Computed values

HSE06 gives a germanium–vacancy defect pair (Ge_Y–v_Y) in bixbyite yttrium(III) oxide (charge -1, spin 1/2, on the Y site with 6 O at a mean 2.28 Å and the Y site with 6 O at a mean 2.28 Å, about C1 symmetry, nucleus: Y with 6 O at 2.20 to 2.50 Å, 2.22 Å from the atom with the most spin) (remark: this charge is never the stable one; the isotropic part lacks core polarization) an isotropic ⁸⁹Y hyperfine coupling a of 8.38 MHz and an axial ⁸⁹Y hyperfine coupling b (A∥ = a + 2b) of -0.24 MHz.